gaseous Fe(CO)2, name: dicarbonyliron by ωB97X-D3(BJ) => center–ligand internuclear distance R(Fe–C) 1.826 Å, C–Fe–C angle 180 degrees
gas-phase bond fission of AsF5 yielding AsF4 + F by CCSD(T)//ωB97X-D3(BJ) (remark: not checked against measurements) => BDE at 0 K 4.56 eV
In-Ga-Zn oxide (amorphous, 1:3:6 metal atomic ratio), Zn atom (bonded to 3 O and 1 H; to 4 O without the defect; 1.95 Å from the defect) at an O vacancy holding one H (charge -1; as H on metal; the missing O was bonded to 1 Ga and 3 Zn; nearest metals Ga at 1.8 Å, Zn at 1.9 Å, Zn at 2.2 Å, Zn at 2.6 Å and Zn at 3.3 Å) by HSE06 on r²SCAN geometries (remark: such values missed their lab check; a learned potential made the glass; metals trap two of the electrons, and in HSE06 such forms are almost never as stable as charge +1) => electric quadrupole interaction constant C_Q(⁶⁷Zn) 32.1 MHz
vacant O site near the interface of SiO2 on the (110) surface of Si0.75Ge0.25 strained to Si, at a depth of 0.9 Å in amorphous SiO2 from interface 2, 2-fold coordinated by Si by HSE06 (remark: one site in one model) => net spin polarization N↑ − N↓ in charge state 0 0.00 μB, closest Si–Si distance across the vacancy at charge 0 2.54 Å
amorphous In-Ga-Zn oxide (In:Ga:Zn = 2:1:1), Ga atom (bonded to 5 O; 2.68 Å from the defect) at an O vacancy (charge +2; the missing O was bonded to 3 In; nearest metals In at 2.2 Å, In at 2.5 Å, Ga at 2.7 Å, Zn at 2.7 Å and Zn at 2.8 Å) by r2SCAN (remark: not checked against measurements; a learned potential made the glass; includes a lasting rearrangement of the glass; without the cell's charged background, about 0.2 eV higher per unit of positive charge; with the core hole its sign may differ) => initial-state contribution to the Ga 1s binding energy shift from the average over Ga atoms in the defect-free film 0.00 eV, initial-state contribution to the Ga 1s binding energy shift, referenced to the same atom with no defect present 0.16 eV
β-Si3N4(0001) with 6.0 NH2 and 6.0 NH per nm², O atom (in C5H7O2, which has no bond to the surface; bonded to C; accepting 3 H bonds from N; one of 2 alike) of reacted acetylacetone (enol) (split into C5H7O2 (with no bond to the surface) and H (on N)), coverage 0.67 per nm² by r²SCAN+rVV10 (remark: other products may be lower) => O-C bond distance 1.26 Å, minimum H···A hydrogen-bond distance with this atom as acceptor A and N as donor 1.70 Å, z coordinate relative to the highest non-hydrogen atom of the slab without adsorbate 1.5 Å
aqueous conversion of [Ru(S2O3)(H2O)5]⁺ (octahedral, doublet, ligand bound by 1 S) to [Ru(S2O3)(H2O)4]⁺ (octahedral, doublet, ligand bound by 1 S and 1 sulfuryl O), balanced by liquid water; ligand, in any protonation state: thiosulfate by PBE0-D3(BJ)/SMD//B3LYP-D4 with no outer waters (remark: not checked against measurements) => standard Gibbs free energy change at 25 °C 10.2 kJ mol⁻¹
gas-phase dissociative electron attachment e⁻ + Co(CO)(NO)(SMe2) → Co(CO)(SMe2) + NO⁻ by PBE0-D3(BJ)//ωB97X-D3(BJ) (remark: not checked against measurements) => minimum energy thermochemically required for the reaction at 0 K 1.77 eV
IrSi in Pnma, free-standing 0.83 nm thick (100) film, 9 atomic layers, both faces Si-terminated and cut 1.00 Å above the next Ir layer by r2SCAN (remark: this method missed its lab check on elements' work functions) => work function 5.07 eV
gas-phase dissociative electron attachment e⁻ + nPrCOOH → CH3CH2CH2CO⁻ + OH, parent molecule: butyric acid by r²SCAN-D4//ωB97X-D3(BJ) (remark: not checked against measurements) => minimum energy thermochemically required for the reaction at 0 K 4.25 eV
the aqueous cleavage of the Si-Cl bond of Si(OSiH3)3-Cl (a cluster model of SiO2 with leftover Cl) by acid hydrolysis with H3O⁺, 3 further explicit waters, etchant at 1 mol/L, associative path by r²SCAN-D4/SMD//B3LYP-D4 (remark: this method missed its lab check; the change with temperature is unreliable; probably too high, as the hydronium must stay beside the bond) => decadic logarithm of the Eyring–Polanyi rate per bond in s⁻¹ at 80 °C with etchant at 1 mol dm⁻³ -0.7, decadic logarithm of the Eyring–Polanyi rate per bond in s⁻¹ at 160 °C with etchant at 1 mol dm⁻³ -0.3
low-cristobalite SiO2(101) with 4.9 single silanol groups per square nanometre, reaction O-H* + SiHCl3 → O-SiHCl2* + HCl (first ligand exchange), A = 1.63 nm² per surface cell by transition-state theory on rev-vdW-DF2//r²SCAN+rVV10 (remark: r2SCAN+rVV10 missed its lab check on barriers) => log10[k(300 °C)/s⁻¹], starting from the adsorbed state 4.7, log10[k(400 °C)/s⁻¹], starting from the adsorbed state 5.7
gas-phase dissociative ionization e⁻ + TeMe(SiH3) → TeMe⁺ + SiH3 + 2 e⁻ by CCSD(T)//ωB97X-D3(BJ) (remark: not checked against measurements) => minimum energy thermochemically required for the reaction at 0 K 10.89 eV
monolayer WSe2 with an adsorbed Ag_4 cluster, lowest-energy 2D structure, lying flat by r²SCAN+rVV10 (remark: the flat form may be barely stable, or a saddle) => minimum Ag-Ag interatomic distance in the cluster 2.62 Å, d_min to surface Se 2.73 Å, net Bader charge of the cluster 0.20 e, Σm_Hirshfeld over the cluster atoms (spin only) 0.0 μB, binding energy of the cluster to the surface, relative to the free cluster in the same frozen geometry (positive if bound) 1.43 eV
bare RuAl (110) substrate, O atom (in C6H15O3Si; bonded to C and Si, and to Al of the surface) of reacted Si(OEt)4 (split into C6H15O3Si (on Al and Ru) and C2H5O (on Al and Ru)), at a coverage of 1.00/nm² by RPBE ΔSCF on r²SCAN+rVV10 geometries (remark: not checked against measurements; other products may be lower) => core-level O 1s binding-energy shift (relative to O bonded to C and Si in gaseous Si(OEt)4, after adding the adsorbate-free surface's work function) -0.56 eV
the aqueous oxidation of the Si-Si bond of SiH(OSiH3)2-SiH3 (a cluster model of silicon's native oxide) by HO2⁻, 3 further explicit waters, etchant at 1 mol/L, multistep oxidation by ωB97M-V/C-PCM//B3LYP-D4 (remark: this method missed its lab check; the change with temperature is unreliable) => decadic logarithm of the Eyring–Polanyi rate per bond in s⁻¹ at 80 °C with etchant at 1 mol dm⁻³ 6.4
Al8Mo3 in C2/m, #12, 0.2 at% Mo above stoichiometry, axes chosen so that β = 101° by PBEsol + transition-state theory with r²SCAN vibrations (remark: the same calculation in r2SCAN missed its lab check on diffusion in compounds; a lower path may exist) => Arrhenius activation energy of the b-axis mass-transport diffusion coefficient of complete formula units (not a tracer coefficient) at 300 °C 2.27 eV, common logarithm of the b-axis net-transport diffusivity (not the tracer value) of whole formula units in cm²/s at 100 °C -35.4, common logarithm of the b-axis net-transport diffusivity (not the tracer value) of whole formula units in cm²/s at 300 °C -24.7, common logarithm of the b-axis net-transport diffusivity (not the tracer value) of whole formula units in cm²/s at 400 °C -21.7
bare Ru(0001), reaction Ru(tmm)(CO)3 → C7H5O3Ru* + H* (by C-H scission; Ru(tmm)(CO)3 = tricarbonyl(trimethylenemethane)ruthenium) at a full inhibitor layer of methanethiol (bound by MeSH → CH3S* + ½ H2; 6.3 per nm²), less one molecule per cell,, 1.57 nm² cell, gas at 10 Pa by transition-state theory on rev-vdW-DF2//r²SCAN+rVV10 (remark: not checked against measurements; an unconfirmed saddle; the inhibitors move aside, over an unknown barrier; with estimated vibrations) => Arrhenius activation energy of the reaction from the adsorbed state at 250 °C 0.72 eV, base-10 logarithm of the unimolecular rate constant from the adsorbed state in s⁻¹ at 250 °C 5.5, log10 of the reaction probability at 250 °C -8.5
amorphous In-Ga-Zn oxide (In:Ga:Zn = 4:1:1), O atom (bonded to 3 In and 1 Zn; 3.86 Å from the defect) at interstitial H (charge -1; as H on metal; nearest metals In at 1.7 Å, In at 2.1 Å, In at 3.1 Å, Ga at 3.2 Å and Ga at 3.4 Å) by r2SCAN (remark: such values missed their lab check; a learned potential made the glass; usually not the lowest form at this charge) => ¹⁷O quadrupole coupling C_Q (eQV_zz/h) 2.87 MHz, electric-field-gradient (EFG) asymmetry η 0.25
In-Ga-Zn oxide (amorphous, 2:1:2 metal atomic ratio), O atom (bonded to 1 In and 2 Ga; 3.84 Å from the defect) at interstitial H (charge -1; as a hydroxyl; nearest metals Ga at 2.5 Å, Ga at 2.6 Å, Zn at 2.7 Å, Zn at 2.7 Å and Zn at 3.0 Å) by HSE06 on r²SCAN geometries (remark: such values missed their lab check; a learned potential made the glass; it may ionize in a larger cell; metals trap two of the electrons, and in HSE06 such forms are almost never as stable as charge +1; includes a lasting rearrangement of the glass) => ¹⁷O quadrupole coupling C_Q (eQV_zz/h) 3.06 MHz
In-Ga-Zn oxide (amorphous, 2:2:1 metal atomic ratio), In atom (bonded to 5 O; 3.32 Å from the defect) at interstitial H (charge +1; as a hydroxyl; nearest metals Zn at 2.3 Å, In at 2.5 Å, Zn at 2.6 Å, In at 2.6 Å and In at 2.8 Å) by r2SCAN (remark: such values missed their lab check, which had only other elements; a learned potential made the glass) => C_Q(¹¹⁵In) -173 MHz, electric-field-gradient (EFG) asymmetry η 0.59
acetylacetone (enol) adsorbed on bare rutile TiO2(110), molecularly adsorbed at 0.87 per nm² by RPBE-D3//r²SCAN+rVV10 (remark: depends on the slab's thickness; at best metastable, as a reacted form is lower in r2SCAN+rVV10) => adsorption energy E_ads (negative = exothermic) -1.26 eV
a free-standing (-111) film of 5 cation layers cut from monoclinic (P21/c) ZrO2, with 1 × (O replaced by 2 Cl) on each face per 44 Å² cell by one-shot HSE06 on r²SCAN+rVV10 orbitals and geometries (remark: not checked against measurements; the k-mesh can miss a band edge) => electron affinity from the bulk CBM, averaged over both surfaces 3.49 eV
c-Si, (N_{Si} + H_{i}) complex, most favourable atomic arrangement for each defect charge by HSE06 => relaxation volume of the defect with charge 0 -13.9 Å^3, slope of the defect formation energy versus biaxial strain in the (001) plane (tensile positive) for charge state 0 107 meV/%, strain derivative of the defect formation energy for uniaxial stress along [110] (tensile strain positive), charge state 0, minimum over defect orientations -36 meV/%, rate of change of the formation energy with uniaxial-stress tensile strain along [110], q = 0, highest value over orientations 135 meV/%